First-principles data

Q: What does PBEsol give for Cs4Ca2Te3S in Cm?
A: The mean electron effective mass is 0.30 m_e.

Task: estimate the PBEsol+D3(BJ) result for AlGaSnI6 in R3 (remark: doubtful).
Answer: mean electron effective mass 0.69 m_e

Task: estimate the PBEsol+U result for BaFeSeO6 in P312.
Answer: mean electron effective mass 1.34 m_e

Task: estimate the LDA+U result for ZnAl2Se2S2 in P2.
Answer: mean electron effective mass 0.44 m_e

Q: What does PBEsol give for K6OPo2 in P-3m1?
A: The mean electron effective mass is 0.20 m_e.

Task: estimate the r2SCAN result for PbCd5Se6 in R3.
Answer: mean electron effective mass 0.20 m_e

Task: estimate the r2SCAN+SOC result for Cs2HfBrI5 in I4mm (remark: doubtful).
Answer: mean electron effective mass 1.32 m_e

Task: estimate the r2SCAN+SOC result for Ga3AlBP5 in R3m.
Answer: mean electron effective mass 0.22 m_e

Q: What does LMBJ give for CsTlIn2Cl4 in P2/m (remark: doubtful)?
A: The mean electron effective mass is 0.54 m_e.

Q: What does PBEsol+D3 give for MgAu2O4 in I41/a?
A: The mean electron effective mass is 4.48 m_e.

Q: What does PBEsol give for Sr2ZrPdO6 in Fm-3m (remark: doubtful)?
A: The mean electron effective mass is 0.38 m_e.

Q: What does PBEsol give for Cd4PbS3Se2 in Imm2?
A: The mean electron effective mass is 0.69 m_e.